Computed values

1. In5AlP4Sb2 in Cm: r2SCAN mean atomic volume 27.8 Å3/atom
2. niobium phosphide (NbP2) in C2/m, (110) facet, 12.0 Å film: HSE06 vacuum work function 5.26 eV